First-principles data

rhombohedral Ag1 S2 Sc5 Se6 (space group R3m) was studied in SCAN0 (remark: doubtful: it includes the strain energy of another functional's geometry), where its energy of mixing from Sc5AgS8 and Sc5AgSe8 in the F-43m structure equals 3.689 meV/atom.